Computed values

Compound, Space group, Theory, Remark, Energy of mixing from Sr2TiMnO6 and Ca2TiMnO6 in the P4/mmm structure [meV/atom]
SrCaTiMnO6, Pmmm, SevenNet-l3i5+D3(BJ) (machine-learned potential), doubtful: the cell and its end members may not have kept one structure, 0.426